* rock-salt ScN (Fm-3m): r2SCAN, quasi-harmonic to first order average linear CTE at 300 K (r2SCAN) 8.0 ppm/K, r²SCAN mean coefficient of linear thermal expansion (CLTE) between 300 and 1000 K 9.4 ppm/K, thermodynamic Gruneisen parameter γth at T = 300 K from the r2SCAN meta-GGA 1.81, αV BT (300 K, r²SCAN) 4.96 MPa/K; vs experiment: linear thermal expansion coefficient = 8.4 10⁻⁶/K (face-centred cubic, 293 to 1343 K)